Q: What does LDA give for PtW3 (#221)?
A: The atomic volume is 15.1 Å³/atom.

Task: estimate the GGA-PBEsol result for Ni3Fe (R-3m) (+1.5% biaxial strain in the (0001) plane).
Answer: a 2.495 Å, lattice constant c 24.00 Å, D_calc 8.933 g/cm^3, average nearest-neighbor distance 2.463 Å, smallest first-neighbour distance of iron 2.463 Å and longest Fe bond length in the first coordination shell 2.495 Å